germanium(II) selenide, 2D form, uniaxial strain of +3% parallel to the shortest primitive vector by HSE06@PBE (remark: doubtful: the k-points may have missed a band edge, or a crossing of bands) -> calculated band gap 1.28 eV
bcc elemental iron by GGA-PBEsol -> net moment 2.10 μB per atom [measured: saturation moment per atom 2.22 μB (from saturation magnetisation)]
ruthenium cobalt silicide (RuCo4Si10) (R-3m), uniaxially strained by -1.5% along [0001] by GGA-PBE -> mean transverse strain 0.531 %
gallium aluminum phosphide (Ga6AlP7) (R3m) by GGA-PBE -> calculated band gap 1.60 eV
Hf2N (P42/mnm), +1% biaxial strain in the (001) plane by PET-OMat-S (machine-learned potential) -> energy relative to the unstrained cell 3.384 meV/atom, mean in-plane stress, positive in tension 3.449 GPa
V-Pt-Pd compound V6PtPd (P4/mmm), -0.5% isotropic strain within the (001) plane by MACE-MPA-0 (machine-learned potential) -> volume 13.8 Å³ per atom
NbW3C4 (Imm2), -1.5% biaxial strain in the (100) plane by GGA-PBE -> density of states within about 0.2 eV of the Fermi level 0.377 states/eV per atom, energy relative to the unstrained cell 11.96 meV/atom, mean in-plane stress, positive in tension -11.87 GPa
cotunnite (plumbous chloride) (Pnma), +1.2% isotropic strain within the (010) plane by GGA-PBEsol (remark: doubtful) -> mean electron mass 0.60 electron masses
YbSi (Cmcm), +1.6% uniaxial strain along [100] by r²SCAN -> uniaxial stress, positive in tension 1.447 GPa
cubic SrHfO3 (Pm-3m), at 5 GPa by GGA-PBE (remark: doubtful) -> lowest optical phonon at the zone centre (negative if imaginary) -31.26 cm⁻¹
Th-Fe-Al compound ThFe4Al8 (I4/mmm) by MACE-MPA-0 (machine-learned potential) (remark: without LO-TO splitting) -> top optical phonon 333 cm⁻¹
Mn5Na2O14Si4 (P1) by PBE+U -> largest spin moment on one atom 4.620 μB